Calculated properties

## PdGeO₄ (space group C2/m), point defect Cl_O, site 4i at 0.11 0 0.38, in equilibrium with the phases into which the crystal would decompose
r²SCAN+rVV10 with HSE06 band edges results
remark: further charges may be stable
defect formation energy E^f for a mid-gap Fermi level: 1.88 eV

## thortveitite-type Lu₂Si₂O₇, Lu vacancy hopping, ion charge: 3, path: the easiest that leads in all three directions
r²SCAN on a learned potential's paths results
migration barrier E_m for 3D percolation: 3.34 eV

## CuSnIrS4 (space group Imma), (101) surface, ending in half a plane of Sn over Cu
r2SCAN meta-GGA results
theoretical E_gap at the surface: 0.00 eV

## AgGaSeS(111̄) (space group Cc), top layer S, then Ga, from the bulk band edges
r2SCAN meta-GGA results
electron affinity: 4.79 eV

## LiBiBr4 (space group C2/m)
r²SCAN+rVV10 results
single-layer ionisation potential: 7.27 eV
monolayer electron affinity: 4.38 eV
layer height h from lowest to highest nucleus: 3.37 Å
bulk interlayer spacing: 6.33 Å
closest atomic contact between neighboring layers: 3.77 Å

## Ag₂GaAlSe₄ (space group I4̄), point defect Ni_Ga
HSE06 hybrid DFT results
(0/1-) level relative to the valence band maximum: 0.36 eV
(0/1-) level's depth below the conduction band minimum: 1.53 eV

## La2Sb (space group I4/mmm), neutral Sb vacancy, Sb-rich
r²SCAN+rVV10 results
energy of formation: 4.70 eV

## BiTa₃O₉ (space group P2₁/m), point defect Vac_O, site 2e at 0.09 0.25 0.98
r²SCAN with HSE06 band edges results
remark: further charges may be stable; By its imaginary polar vibration the perfect crystal would distort at 0 K, and these numbers are for the undistorted form
unpaired electron count at charge +2: 0.00
unpaired electron count at charge +1: 1

## Ga2GeSe (space group I-42d), Pr on Ga's site, in the growth that favours it most
r²SCAN with HSE06 band edges results
E_f(q = +2, E_F = E_VBM): 2.30 eV
E_f(q = +1, E_F = E_VBM): 2.53 eV
E_f(q = 0, E_F = E_VBM): 2.87 eV
E_f(q = -1, E_F = E_VBM): 4.90 eV

## ScS0.233P0.767 (space group Fm-3m), random alloy
r2SCAN meta-GGA results
mean nearest-neighbour Sc–S distance: 2.68 Å
mean nearest-neighbour Sc–P distance: 2.64 Å

## Y3GaS6 (space group Cmc21), Ga on Y's site, site 8b at 0.18 0.4 0.09
r²SCAN with HSE06 band edges results
zero-phonon line for hole capture in charge state -1: 2.27 eV
Franck–Condon shift for hole capture at charge -1: 0.65 eV
average phonon energy for hole capture in charge state -1: 27 meV
lower bound on the HR factor for hole capture at charge -1: 23.8
classical hole capture barrier (q = -1): 1.01 eV
E_em (radiative h⁺ capture, initial charge -1): 1.62 eV

## B19 TiAu(001) (space group Pmma), top layer Au, then Ti
r2SCAN meta-GGA results
shift of the outer Au atoms toward the vacuum, relative to the slab midplane: -0.11 Å

## Zn₃(BO₃)(PO₄) (space group Cm), (010) slab, top layer a half-occupied layer of Zn, then BO₂
r2SCAN meta-GGA results
theoretical E_gap at the surface: 3.36 eV

## BaReH₉(101̄2) (space group P6₃/mmc), top layer H, then 2 H and 2 H
r2SCAN meta-GGA results
shift of the outer H atoms toward the vacuum, relative to the slab midplane: -0.14 Å

## Cs2LiAl3F12 (space group R-3m), F vacancy, site 18h at 0.14 0.86 0.93, in the growth that favours it most
r²SCAN with HSE06 band edges results
defect formation energy E^f for a mid-gap Fermi level: -0.88 eV

## MnₓFe₁₋ₓSn₂ (x = 0.25) (space group I4/mcm), chemically disordered alloy
r2SCAN meta-GGA results
heat of formation: 0.10 eV atom⁻¹